Simulation summary

ωB97M-V/C-PCM//B3LYP-D4 gives the reaction of HF with the indium silicate model compound In(OH)2(H2O)-OSi(OH)3 to break the In–O bond under aqueous conditions (3 further explicit waters, etchant at 1 mol/L, a path on which the metal first binds the new group) (remark: this method missed its lab check; the metal has fewer neighbors than in many solids, so may react far more easily than its film; the metal may hold too few waters; ωB97M-V's barriers on metals are below measured ones; forms with a further bridge, which can be much lower, were left out) a ΔG‡ at 25 °C (maximum rise in G from the reactants or any prior minimum) of 36.0 kJ mol⁻¹ and a log10(k_Eyring/s⁻¹) per bond at 25 °C with 1 mol/L etchant of 6.5.
LC-ωPBE-D3(BJ)/SMD//B3LYP-D4 gives aqueous-phase rupture of the W–O linkage in WO2(OH)-OWO2OH, a cluster mimicking WO3, by a pair of HF molecules (3 further explicit waters, etchant at 1 mol/L, its parts already together, a path on which the metal first binds the new group) (remark: this method missed its lab check; rough, as its top isn't a saddle; the metal has fewer neighbors than in many solids, so may react far more easily than its film; the metal may hold too few waters; ωB97M-V's barriers on metals are below measured ones; forms with a further bridge, which can be much lower, were left out) a ΔG‡ at 25 °C (maximum rise in G from the reactants or any prior minimum) of 47.9 kJ mol⁻¹ and a log10 of the reaction rate per bond in 1/s from the Eyring equation at 25 °C with the preassociated etchant complex at 1 M of 4.4.
PBE0-D3(BJ)/SMD//B3LYP-D4 gives the aqueous cleavage of the Si-N bond of Si(NHSiH3)3-NH2 (a cluster model of silicon nitride) by HF (3 further explicit waters, etchant at 1 mol/L, associative path) (remark: this method missed its lab check; ωB97M-V's Si-N barriers are far below those from measured etch rates) a ΔG‡ at 25 °C (maximum rise in G from the reactants or any prior minimum) of 25.5 kJ mol⁻¹ and a log10(k_Eyring/s⁻¹) per bond at 25 °C with 1 mol/L etchant of 8.3.
r2SCAN-D4/SMD//B3LYP-D4 gives Si–O bond cleavage in the low-k organosilicate cluster model Si(OSiH3)2(CH3)–OSiH3 by OH⁻ with N(CH3)4⁺ in aqueous solution (3 further explicit waters, etchant at 1 mol/L, its parts already together, associative path) (remark: this method missed its lab check) a ΔG‡ at 25 °C (maximum rise in G from the reactants or any prior minimum) of 55.2 kJ mol⁻¹ and a log10 of the reaction rate per bond in 1/s from the Eyring equation at 25 °C with the preassociated etchant complex at 1 M of 3.1.
PBE0-D3(BJ)/SMD//B3LYP-D4 predicts that the aqueous cleavage of the Si-O bond of Si(CH=CH2)(OH)2-OSiH3 (a cluster model of a low-k film or a silane's monolayer) by water (helped by H3PO4) (3 further explicit waters, etchant at 1 mol/L, an alternative to the lowest path found, direct path with no adduct) (remark: this method missed its lab check) has a ΔG‡ at 25 °C (maximum rise in G from the reactants or any prior minimum) of 91.7 kJ mol⁻¹.
ωB97M-V/C-PCM//B3LYP-D4 predicts that F⁻-assisted hydrolysis of the Si–N bond in the silicon nitride cluster model Si(OH)3-NHSiH3 in aqueous solution (3 further explicit waters, etchant at 1 mol/L, an alternative to the lowest path found, associative path) (remark: this method missed its lab check; ωB97M-V's Si-N barriers are far below those from measured etch rates) has a ΔG‡ at 25 °C (maximum rise in G from the reactants or any prior minimum) of 89.2 kJ mol⁻¹.
PBE0-D3(BJ)/SMD//B3LYP-D4 gives the aqueous-phase reaction in which H2O2 oxidizes the Si-H bond of a Si(GeH3)(OH)2-H cluster used to model SiGe (3 further explicit waters, etchant at 1 mol/L, multistep oxidation) (remark: this method missed its lab check) a ΔG‡ at 25 °C (maximum rise in G from the reactants or any prior minimum) of 101.4 kJ mol⁻¹ and a log10(k_Eyring/s⁻¹) per bond at 25 °C with 1 mol/L etchant of -5.0.
ωB97M-V/C-PCM//B3LYP-D4 predicts that the aqueous oxidation of the Si-Si bond of SiH3-SiH3 (a cluster model of silicon) by H2O2 with F⁻ (3 further explicit waters, etchant at 1 mol/L, its parts already together, multistep oxidation) (remark: this method missed its lab check) has a ΔG‡ at 25 °C (maximum rise in G from the reactants or any prior minimum) of 96.8 kJ mol⁻¹ and a log10 of the reaction rate per bond in 1/s from the Eyring equation at 25 °C with the preassociated etchant complex at 1 M of -4.2.
PBE0-D3(BJ)/SMD//B3LYP-D4 gives the aqueous cleavage of the Si-N bond of Si(NHSiH3)(OSiH3)(OH)-NHSiH3 (a cluster model of silicon oxynitride) by acid hydrolysis with H3O⁺ (3 further explicit waters, etchant at 1 mol/L, an alternative to the lowest path found, associative path) (remark: this method missed its lab check; ωB97M-V's Si-N barriers are far below those from measured etch rates) a ΔG‡ at 25 °C (maximum rise in G from the reactants or any prior minimum) of 53.4 kJ mol⁻¹.
r2SCAN-D4/SMD//B3LYP-D4 predicts that the aqueous cleavage of the Si-O bond of Si(C3H7)(OH)2-OSiH3 (a cluster model of a low-k film or a silane's monolayer) by F⁻ (3 further explicit waters, etchant at 1 mol/L, associative path) (remark: this method missed its lab check) has a ΔG‡ at 25 °C (maximum rise in G from the reactants or any prior minimum) of 59.9 kJ mol⁻¹ and a log10(k_Eyring/s⁻¹) per bond at 25 °C with 1 mol/L etchant of 2.3.
ωB97M-V/C-PCM//B3LYP-D4 predicts that the aqueous Si(OSiH3)F2-OSiH3 + NH3 reaction (Si–O cleavage, SiO2 cluster model) (3 further explicit waters, etchant at 1 mol/L, associative path) (remark: this method missed its lab check) has a maximum Gibbs energy rise from the reactants or any on- or off-path minimum to a later transition state at 25 °C of 71.6 kJ mol⁻¹ and a log10(k_Eyring/s⁻¹) per bond at 25 °C with 1 mol/L etchant of 0.3.
LC-ωPBE-D3(BJ)/SMD//B3LYP-D4 predicts that the aqueous cleavage of the Si-O bond of Si(OH)3-OSO2OH (a cluster model of SiO2 in sulfuric acid) by water (3 further explicit waters, in pure water, associative path) (remark: this method missed its lab check) has a ΔG‡ at 25 °C (maximum rise in G from the reactants or any prior minimum) of 35.8 kJ mol⁻¹ and a base-10 logarithm of the per-bond Eyring rate (s⁻¹) in neat water at 25 °C of 6.5.
ωB97M-V/C-PCM//B3LYP-D4 gives the aqueous Ge(GeH3)(SiH3)(OH)-SiH3 + HF reaction (Ge–Si cleavage, SiGe cluster model) (3 further explicit waters, etchant at 1 mol/L, direct path with no adduct) (remark: this method missed its lab check; ωB97M-V's barriers for Ge and SiGe are far above those from measured etch rates) a ΔG‡ at 25 °C (maximum rise in G from the reactants or any prior minimum) of 166.2 kJ mol⁻¹ and a log10(k_Eyring/s⁻¹) per bond at 25 °C with 1 mol/L etchant of -16.3.
PBE0-D3(BJ)/SMD//B3LYP-D4 gives the aqueous cleavage of the Hf-O bond of HfF3-OSi(OH)3 (a cluster model of a silicate of Hf) by water (3 further explicit waters, in pure water, hydrolysis) (remark: this method missed its lab check; rough, as its top isn't a saddle; the metal has fewer neighbors than in many solids, so may react far more easily than its film; the metal may hold too few waters; ωB97M-V's barriers on metals are below measured ones; forms with a further bridge, which can be much lower, were left out) a ΔG‡ at 25 °C (maximum rise in G from the reactants or any prior minimum) of 60.2 kJ mol⁻¹ and a base-10 logarithm of the per-bond Eyring rate (s⁻¹) in neat water at 25 °C of 2.3.
PBE0-D3(BJ)/SMD//B3LYP-D4 gives HF2⁻-induced Si–Si cleavage of Si(SiH3)3-SiH3 in water (cluster model for Si) (3 further explicit waters, etchant at 1 mol/L, an alternative to the lowest path found, associative path) (remark: this method missed its lab check) a ΔG‡ at 25 °C (maximum rise in G from the reactants or any prior minimum) of 141.6 kJ mol⁻¹.
ωB97M-V/SMD//B3LYP-D4 gives hydrolytic B-O cleavage of B(OH)F-OSi(OH)3 (a cluster representing borosilicate glass) by aqueous acid (H3O⁺) (3 further explicit waters, etchant at 1 mol/L, an alternative to the lowest path found, associative path) (remark: this method missed its lab check; probably too high, as the hydronium must stay beside the bond) a ΔG‡ at 25 °C (maximum rise in G from the reactants or any prior minimum) of 61.1 kJ mol⁻¹.
LC-ωPBE-D3(BJ)/SMD//B3LYP-D4 predicts that Si–N bond cleavage in the silicon nitride cluster model SiF3-NHSiH3 by F⁻ with NH4⁺ in aqueous solution (3 further explicit waters, etchant at 1 mol/L, its parts already together, associative path) (remark: this method missed its lab check; ωB97M-V's Si-N barriers are far below those from measured etch rates) has a ΔG‡ at 25 °C (maximum rise in G from the reactants or any prior minimum) of 39.8 kJ mol⁻¹ and a log10 of the reaction rate per bond in 1/s from the Eyring equation at 25 °C with the preassociated etchant complex at 1 M of 5.8.
DLPNO-CCSD(T)/CBS//B3LYP-D4 plus ωB97M-V/SMD solvation predicts that Si–H bond cleavage in SiF3-H by HF in aqueous solution (3 further explicit waters, etchant at 1 mol/L, associative path) (remark: this method missed its lab check) has a ΔG‡ at 25 °C (maximum rise in G from the reactants or any prior minimum) of 59.6 kJ mol⁻¹ and a log10(k_Eyring/s⁻¹) per bond at 25 °C with 1 mol/L etchant of 2.4.
ωB97M-V/SMD//B3LYP-D4 gives the aqueous cleavage of the Sn-O bond of Sn(OH)3-OZn(OH)(H2O)2 (a cluster model of an oxide of In, Ga, Zn or Sn, such as IGZO or ITO) by HF2⁻ (3 further explicit waters, etchant at 1 mol/L, a path on which the metal first binds the new group) (remark: this method missed its lab check; the metal has fewer neighbors than in many solids, so may react far more easily than its film; the metal may hold too few waters; ωB97M-V's barriers on metals are below measured ones; forms with a further bridge, which can be much lower, were left out) a maximum Gibbs energy rise from the reactants or any on- or off-path minimum to a later transition state at 25 °C of 66.8 kJ mol⁻¹ and a log10(k_Eyring/s⁻¹) per bond at 25 °C with 1 mol/L etchant of 1.1.
LC-ωPBE-D3(BJ)/SMD//B3LYP-D4 gives the aqueous oxidation of the Si-H bond of Si(GeH3)(SiH3)(OH)-H (a cluster model of SiGe) by peracetic acid (3 further explicit waters, etchant at 1 mol/L, multistep oxidation) (remark: this method missed its lab check) a ΔG‡ at 25 °C (maximum rise in G from the reactants or any prior minimum) of 117.0 kJ mol⁻¹ and a log10(k_Eyring/s⁻¹) per bond at 25 °C with 1 mol/L etchant of -7.7.
LC-ωPBE-D3(BJ)/SMD//B3LYP-D4 predicts that the reaction Si(SiH3)2(OH)-SiH3 + H2O (Si-Si cleavage, aqueous, Si cluster model) (3 further explicit waters, in pure water, associative path) (remark: this method missed its lab check) has a ΔG‡ at 25 °C (maximum rise in G from the reactants or any prior minimum) of 119.3 kJ mol⁻¹ and a base-10 logarithm of the per-bond Eyring rate (s⁻¹) in neat water at 25 °C of -8.1.
ωB97M-V/SMD//B3LYP-D4 gives Si-O scission by HF(aq) in Si(OH)3-OTi(OH)3 (Ti silicate cluster) (3 further explicit waters, etchant at 1 mol/L, associative path) (remark: this method missed its lab check; the metal has fewer neighbors than in many solids, so may react far more easily than its film; the metal may hold too few waters; forms with a further bridge, which can be much lower, were left out) a ΔG‡ at 25 °C (maximum rise in G from the reactants or any prior minimum) of 49.0 kJ mol⁻¹ and a log10(k_Eyring/s⁻¹) per bond at 25 °C with 1 mol/L etchant of 4.2.
DLPNO-CCSD(T)/CBS//B3LYP-D4 plus ωB97M-V/SMD solvation gives the aqueous cleavage of the Si-Sn bond of SiH2(OH)-SnH3 (a cluster model of SiGeSn) by OH⁻ (3 further explicit waters, etchant at 1 mol/L, associative path) (remark: this method missed its lab check) a ΔG‡ at 25 °C (maximum rise in G from the reactants or any prior minimum) of 59.8 kJ mol⁻¹ and a log10(k_Eyring/s⁻¹) per bond at 25 °C with 1 mol/L etchant of 2.3.
LC-ωPBE-D3(BJ)/SMD//B3LYP-D4 predicts that the aqueous cleavage of the Si-H bond of Si(SiH3)3-H (a cluster model of silicon) by HF2⁻ with NH4⁺ (3 further explicit waters, etchant at 1 mol/L, its parts already together, associative path) (remark: this method missed its lab check) has a ΔG‡ at 25 °C (maximum rise in G from the reactants or any prior minimum) of 91.5 kJ mol⁻¹ and a log10 of the reaction rate per bond in 1/s from the Eyring equation at 25 °C with the preassociated etchant complex at 1 M of -3.2.
ωB97M-V/SMD//B3LYP-D4 predicts that GeH(SiH3)2–SiH3 + H2O (aqueous Ge–Si cleavage, SiGe cluster model) (3 further explicit waters, in pure water, an alternative to the lowest path found, direct path with no adduct) (remark: this method missed its lab check; rough, as a constrained structure stands in for a saddle; ωB97M-V's barriers for Ge and SiGe are far above those from measured etch rates) has a ΔG‡ at 25 °C (maximum rise in G from the reactants or any prior minimum) of 208.0 kJ mol⁻¹.
r2SCAN-D4/SMD//B3LYP-D4 gives the aqueous cleavage of the Si-H bond of Si(GeH3)2(OH)-H (a cluster model of SiGe) by OH⁻ (3 further explicit waters, etchant at 1 mol/L, associative path) (remark: this method missed its lab check) a ΔG‡ at 25 °C (maximum rise in G from the reactants or any prior minimum) of 58.6 kJ mol⁻¹ and a log10(k_Eyring/s⁻¹) per bond at 25 °C with 1 mol/L etchant of 2.5.
ωB97M-V/C-PCM//B3LYP-D4 gives the wet-etch step in which HF in water breaks the Si-C bond of the SiC or SiCO model cluster Si(OH)3-CH2SiH3 (4 further explicit waters, etchant at 1 mol/L, dissociative path) (remark: this method missed its lab check) a ΔG‡ at 25 °C (maximum rise in G from the reactants or any prior minimum) of 163.5 kJ mol⁻¹ and a log10(k_Eyring/s⁻¹) per bond at 25 °C with 1 mol/L etchant of -15.9.
DLPNO-CCSD(T)/CBS//B3LYP-D4 plus ωB97M-V/SMD solvation gives hydrolysis of the Si–N bond in the silicon nitride cluster model Si(OH)3-NH2 by water in aqueous solution (4 further explicit waters, in pure water, associative path) (remark: this method missed its lab check; ωB97M-V's Si-N barriers are far below those from measured etch rates) a ΔG‡ at 25 °C (maximum rise in G from the reactants or any prior minimum) of 64.7 kJ mol⁻¹ and a base-10 logarithm of the per-bond Eyring rate (s⁻¹) in neat water at 25 °C of 1.5.
ωB97M-V/C-PCM//B3LYP-D4 predicts that the aqueous cleavage of the Si-N bond of Si(OSiH3)2(NH2)-NHSiH3 (a cluster model of silicon oxynitride) by HF (3 further explicit waters, etchant at 1 mol/L, an alternative to the lowest path found, associative path) (remark: this method missed its lab check; ωB97M-V's Si-N barriers are far below those from measured etch rates) has a ΔG‡ at 25 °C (maximum rise in G from the reactants or any prior minimum) of 62.9 kJ mol⁻¹.
r2SCAN-D4/SMD//B3LYP-D4 predicts that the bond-cleaving attack of HF, accompanied by H3PO4, on the Si–N bond of the Si3N4 cluster model Si(NHSiH3)2(OH)-NHSiH3 in water (3 further explicit waters, etchant at 1 mol/L, its parts already together, an alternative to the lowest path found, associative path) (remark: this method missed its lab check; ωB97M-V's Si-N barriers are far below those from measured etch rates) has a ΔG‡ at 25 °C (maximum rise in G from the reactants or any prior minimum) of 40.0 kJ mol⁻¹.
LC-ωPBE-D3(BJ)/SMD//B3LYP-D4 gives Si-N bond breaking by H3PO4(aq) in a cluster model of polysilazane or H-rich silicon nitride (SiH2(NH2)-NHSiH3) (3 further explicit waters, etchant at 1 mol/L, associative path) (remark: this method missed its lab check; probably overstates the barrier, as another protonated group would leave first; ωB97M-V's Si-N barriers are far below those from measured etch rates) a ΔG‡ at 25 °C (maximum rise in G from the reactants or any prior minimum) of 34.3 kJ mol⁻¹ and a log10(k_Eyring/s⁻¹) per bond at 25 °C with 1 mol/L etchant of 6.8.
r2SCAN-D4/SMD//B3LYP-D4 predicts that HF2⁻-mediated Si–O bond scission in the SiO2 model cluster Si(OH)3-OSiF3 in water (3 further explicit waters, etchant at 1 mol/L, associative path) (remark: this method missed its lab check) has a ΔG‡ at 25 °C (maximum rise in G from the reactants or any prior minimum) of 26.5 kJ mol⁻¹ and a log10(k_Eyring/s⁻¹) per bond at 25 °C with 1 mol/L etchant of 8.1.